Computed values

| Crystal | Space group | Functional | Adsorption energy of whole N2 in r2SCAN [eV] |
|---|---|---|---|
| (100)-oriented Fe4Pt surface | #87 | r2SCAN meta-GGA | -0.53 |
| (001)-oriented SrRhGa4Ge2 surface | #123 | r2SCAN meta-GGA | -0.19 |